First-principles data

| compound | case | method | density of states within about 0.4 eV of the Fermi level [states/eV per atom] |
|---|---|---|---|
| MoWTaS6 | neutral vacant S site (next to 1 Ta and 2 W) in a sheet, supercell size: 27 atoms | DFT-r2SCAN | 0.390 |